We ran r2SCAN meta-GGA on an O atom (bonded to 1 In and 2 Ga; 3.49 Å from the defect) at an O vacancy (charge +2; the missing O was bonded to 1 In and 3 Ga; nearest metals Ga at 1.8 Å, Ga at 2.3 Å, In at 2.8 Å, Ga at 3.2 Å and Ga at 3.5 Å) in In-Ga-O in the amorphous phase (In:Ga at. ratio 1:2) (remark: not checked against measurements; a learned potential made the glass; without the cell's charged background, about 0.2 eV higher per unit of positive charge; with the core hole its sign may differ) and found that its ΔE_B(O 1s, initial state) with respect to the pristine-film O average is 0.04 eV and its defect-induced initial-state shift in the O 1s binding energy of the same atom is -0.28 eV.
We ran r2SCAN+rVV10 on perovskite BaTiO₃:Ce (1 Ce_Ti per 8 f.u.) (unstressed R3m structure, pseudo-cubic axes ordered a ≤ b ≤ c) (remark: not checked against measurements; the cell is polar, so this may be a frozen ferroelectric's response; includes local shifts around the defects) and found that its polarization estimated from nominal ionic charges is 25.9 μC/cm².
We ran r2SCAN on HSE06 geometries on a nearest-neighbor S_O–S_O pair in monoclinic hafnium oxide (charge -1, spin 1/2, on the O site with 3 Hf at a mean 2.08 Å and the O site with 3 Hf at a mean 2.08 Å, about C1 symmetry, nucleus: O with 4 Hf at 2.11 to 2.26 Å, 2.11 Å from the atom with the most spin) (remark: in a test radical the isotropic part was over 25% off the all-electron value) and found that its a_iso(¹⁷O) is -10.3 MHz and its ¹⁷O anisotropic HFCC A_aniso (A∥ = A_iso + 2A_aniso) is -6.46 MHz.
We ran r2SCAN meta-GGA on the 13 O atoms (those within 4 Å of the defect) at an O vacancy holding one H (charge +1; as H on metal; the missing O was bonded to 3 In and 1 Ga; nearest metals In at 2.0 Å, In at 2.1 Å, Ga at 2.1 Å, In at 2.7 Å and Ga at 3.7 Å) in In-Ga-O in the amorphous phase (In:Ga at. ratio 3:1) (remark: not checked against measurements; a learned potential made the glass; without the cell's charged background, about 0.2 eV higher per unit of positive charge) and found that its mean O 1s binding energy shift in the initial-state approximation, relative to the same atoms without the defect is 0.15 eV.
We ran r2SCAN+rVV10 on a surface Zr atom (bonded to 6 O, and to Cl of the adsorbate; 1.4 Å below the adsorbate-free surface's top heavy atom; one of 3 alike) beside intact adsorbed Si2Cl6 on pristine monoclinic ZrO₂(1̄11) (at a coverage of 0.75/nm²) (remark: at best metastable, as a reacted form is lower) and found that its min. Zr-O bond distance is 2.04 angstrom, its maximum Zr–O bond length is 2.18 angstrom and its Zr–Cl bond length to the adsorbate is 3.07 angstrom.
When an O atom (bonded to 1 In and 2 Zn; to 2 In and 2 Zn without the defect; 3.64 Å from the defect) at an O vacancy holding two H (charge +2; as one H on metal and a hydroxyl; the missing O was bonded to 1 In and 2 Zn; nearest metals Zn at 1.9 Å, Zn at 2.0 Å, In at 2.2 Å, Zn at 2.7 Å and Zn at 3.1 Å) in amorphous In-Ga-Zn oxide (In:Ga:Zn = 5:1:6) is calculated with HSE06 on r2SCAN geometries (remark: such values missed their lab check; a learned potential made the glass), the ¹⁷O quadrupolar coupling constant C_Q is 6.24 MHz.
When polar orthorhombic HfO₂ with Sn substituting for 6.25% of the cations (Hf₃₀Sn₂O₆₄ SQS (one configuration), (111) film strained biaxially by -2%, collective polarization reversal, o-t-o path) is calculated with r2SCAN+rVV10 (remark: this method missed its lab check; real films switch at far lower fields), the ideal coercive field from the steepest point of the switching energy profile, forward is 14.3 MV/cm and the intrinsic coercive field from the maximum slope of the switching path, backward is 13.6 MV/cm.
When the aqueous cleavage of the Si-N bond of Si(CH3)(NH2)2-NHSiH3 (a cluster model of SiCN) by HF with HCl (3 further explicit waters, etchant at 1 mol/L, its parts already together, associative path) is calculated with ωB97M-V/SMD//B3LYP-D4 (remark: this method missed its lab check; probably overstates the barrier, as another protonated group would leave first; ωB97M-V's Si-N barriers are far below those from measured etch rates), the activation free energy at 25 °C (largest rise from the reactants or any earlier minimum) is 57.9 kJ mol⁻¹ and the log10 of the per-bond transition state theory rate in s⁻¹ at 25 °C with 1 M preformed etchant complex is 2.6.
When thermal TiF₄/SiHCl₃/H₂ ALD of TiSi₂ on C54-TiSi₂(131) with Si/Ti termination (a < b < c setting) (doses: 10 Pa for 2 s then 100 Pa for 10 s then 100 Pa for 10 s, with 5 s purges) is calculated with a mean-field microkinetic model on r2SCAN+rVV10//rev-vdW-DF2 (worse than guessing on published processes) (remark: this model missed its lab check; some by-products' volatility is assumed; no growth of TiSi2; that may be false, as this functional puts deposition too far uphill), the net per-cycle Si growth at 100 °C is 0.00 atoms/nm², the net per-cycle Ti growth at 100 °C is 0.00 atoms/nm², the net per-cycle Si growth at 200 °C is 0.00 atoms/nm² and the net per-cycle Ti growth at 200 °C is 0.00 atoms/nm².
We ran ωB97X-D3(BJ) on gaseous Cr(C2Me2)(CO)4 (name: (2-butyne)tetracarbonylchromium) and found that its Hirshfeld charge q(Cr) is 0.26 e, its Hirshfeld charge on the 2-butyne ligand is -0.03 e, its lowest carbonyl ligand Hirshfeld charge q(CO) is -0.08 e and its highest Hirshfeld charge on any carbonyl ligand is -0.04 e.
When the gas-phase ligand exchange SiH(N(CH₃)₂)3 + AlCl₃ → SiCl(N(CH₃)₂)3 + AlHCl₂ is calculated with PW6B95-D3(BJ)//ωB97X-D3(BJ) (remark: not checked against measurements), the 298 K reaction enthalpy is 25.2 kJ mol⁻¹.
When S on O's site in MgO (Fm-3m) (charge +1, spin 1/2, about D2h symmetry) is calculated with HSE06 hybrid DFT, the net spin magnetization summed over all Mg sites is 0.03 electrons, the net spin magnetization summed over all O sites is 0.49 electrons and the net spin magnetization summed over all S sites is 0.48 electrons.
We ran r2SCAN ΔSCF on r2SCAN+rVV10 geometries on a Cl atom (in Cl4W; bonded to W; one of 2 alike) of the adsorbed product of the step WCl5 → WCl4* + Cl* on bare Al(111) surface (at a coverage of 0.91/nm²) (remark: its lab check passed, but had no case like this; the product may have lower forms) and found that its BE(Cl 2p3/2) relative to the Fermi edge with single-line experimental calibration is 198.14 eV.
When a nearest-neighbor O_C–Ti_Si pair in 4H-silicon carbide (P6₃mc) (4H polytype, charge +1, spin 1/2, on the hexagonal site of C and the quasi-cubic site of Si, about Cs symmetry, nucleus: Si with 4 C at 1.83 to 1.91 Å, 3.11 Å from the atom with the most spin, mean of 2 alike) is calculated with PBEsol on HSE06 geometries, the N↑ − N↓ in the atom's Voronoi cell is 0.009 electrons.
When a self-supporting (101)-cut sheet of tetragonal anatase (I41/amd) TiO₂ made up of 6 layers of cations (p(2×1), clean surfaces, 1 Mg on Ti sites plus 1 O vacancy per 39 Å², dopants one cation layer below the surface) is calculated with r2SCAN+rVV10 (remark: not checked against measurements), the layer-resolved mean bond-vector change on doping, cation layer 1 from the dopant side is 0.29 angstrom, the layer-resolved mean bond-vector change on doping, cation layer 2 from the dopant side is 0.35 angstrom, the layer-resolved mean bond-vector change on doping, cation layer 3 from the dopant side is 0.09 angstrom, the layer-resolved mean bond-vector change on doping, cation layer 4 from the dopant side is 0.04 angstrom, the layer-resolved mean bond-vector change on doping, cation layer 5 from the dopant side is 0.02 angstrom and the layer-resolved mean bond-vector change on doping, cation layer 6 from the dopant side is 0.01 angstrom.
We ran ωB97X-D3(BJ) on gaseous TeH(hmds) (name: (bis(trimethylsilyl)amido)hydridotellurium) and found that its center-to-ligand Te-H separation is 1.664 angstrom, its tellurium–nitrogen distance is 2.010 angstrom and its θ(H–Te–N) is 97 °.
When Bᵢ diffusion in divanadium nitride (P3̄1m) is calculated with PBEsol on rescaled r2SCAN geometries (remark: not checked against measurements; the lowest interstitial has a host atom off its site, which may take a high barrier to reach; in the undisturbed crystal it would dissolve less, bind to vacancies more strongly and perhaps move faster), the migration barrier for 3D diffusion without ZPE correction is 2.88 eV and the activation energy for three-dimensional migration including r2SCAN zero-point energy is 2.87 eV.
We ran RPBE on rescaled r2SCAN geometries on an excess carbon atom in a-W₃₆Si₁₄N₅₀ (in one cell, at the most stable site, with nearby atoms Si 1.83, W 2.09, W 2.15, W 2.31 Å away, without zero-point energy) (remark: not checked against measurements; the glass itself settled at a site, which makes this unsure; a most stable site has a host atom moved to another place, and a lower one may have been missed; a learned potential made the glass) and found that its lowest-energy-site solution energy per atom vs. diamond is 0.04 eV.
We ran DD-PBE0 on HSE06 geometries on Hf on Si's site next to interstitial Cu in α-quartz SiO2 (P3221) (charge +2, spin 1/2, about C1 symmetry, nucleus: O with 2 Si at 1.62 to 1.65 Å, 2.61 Å from the atom with the most spin) and found that its a_iso(¹⁷O) is -7.43 MHz, its ¹⁷O anisotropic HFCC A_aniso (A∥ = A_iso + 2A_aniso) is -1.78 MHz, its ¹⁷O NQCC is -5.01 MHz and its N↑ − N↓ in the atom's Voronoi cell is 0.007 electrons.
We ran CCSD(T) with measured sublimation enthalpies and rev-vdW-DF2's formation energy of the solid on the reaction MoCl4(g) + 6 Si2Cl6(g) → MoSi2(s) + 10 SiCl4(g) and found that its reaction enthalpy at 298 K is -6.38 eV.
We ran r2SCAN meta-GGA on O interstitial in amorphous InGaZnO₄ (cooling rate 270 K/ps) (remark: a learned potential made the glass; not checked against measurements; it may sooner change its charge at some sites; a lower hop is often missed) and found that its standard deviation over sites of the lowest single-hop barrier (charge -2, the spare oxide ion moves on) is 0.30 eV.
When gas-phase Ru(allyl)Cl(CO) → RuCl(CO) + allyl is calculated with CCSD(T)//ωB97X-D3(BJ) (remark: not checked against measurements; a large triples correction; a ground state's spin is unsure), the BDE at 0 K is 3.49 eV.
We ran LC-ωPBE-D3(BJ)/SMD//B3LYP-D4 on aqueous hydrolysis of the B-N bond in the boron nitride cluster model B(OH)₂-NHBH₂ (associative pathway in pure water, 3 extra explicit H2O) (remark: this method missed its lab check; a lower path may exist) and found that its per-bond log10 TST rate (rate in s⁻¹) in water alone at T = 25 °C is -3.6.
When a substrate-free brookite-type TiO₂ film ((111) orientation, 4 cation layers) (Miller indices referred to a 9.2 × 5.4 × 5.1 Å cell, 7 H₂O adsorbed per 74 Å² surface cell on each side) is calculated with one-shot HSE06 on r2SCAN+rVV10 orbitals and geometries (remark: not checked against measurements; some molecules are loosely bound and turn easily; sensitive to the arrangement of H; one-shot gaps come out too wide in this compound; the k-mesh can miss a band edge), the electron affinity χ (two-surface average) is 3.31 eV and the calculated E_gap (counting any surface states) is 4.40 eV.